Y$_2$CoPdO$_6$ (space group P2$_1$/c, No. 14) by r2SCAN+U => field gradient Vzz (Y) -8.14 ×10²¹ V/m², field gradient's asymmetry (Y) 0.43, field gradient Vzz (Co) 9.35 ×10²¹ V/m², field gradient's asymmetry (Co) 0.64, quadrupole coupling size (Co) 95.0 MHz, highest NQR line (Co) 19.5 MHz